According to rev-vdW-DF2 with spin-orbit coupling, AbbA/CaaC/AccA/CbbC-stacked 4-layer GaS (sites lettered from the bottom, anions in capitals) (remark: not checked against measurements) has a share of the CBM partial charge density in layer 1 from the bottom of 19 %, a share of the CBM partial charge density in layer 2 from the bottom of 31 %, a share of the CBM partial charge density in layer 3 from the bottom of 31 % and a share of the CBM partial charge density in layer 4 from the bottom of 19 %.